DFT results

Within ωB97M(2) with measured sublimation enthalpies, the reaction 2 MoO2Cl2(g) + 8 HCOOH(g) → Mo(s) + MoCl4(g) + 8 CO2(g) + 4 H2(g) + 4 H2O(g) (remark: the same calculation in ωB97M-V missed its lab check) is found to have an enthalpy change of the reaction at 298 K of -1.24 eV.